Calculated properties

Q: What does DFT-PBEsol give for omega-phase Ti (pressurized to 6 GPa)?
A: The change in volume is -4.537 %.

Q: What does DFT-PBEsol give for ZrVN in P4/nmm?
A: The elastic constant C33 is 444.9 GPa, the elastic constant C44 is 126.8 GPa, the Drude plasma energy (mean over directions) is 4.967 eV, the Drude plasma energy (in the basal plane) is 4.996 eV, the Drude plasma energy (along c) is 4.908 eV and the resistivity times mean free path, ρλ (mean over directions) is 11.47 10⁻¹⁶ Ω m².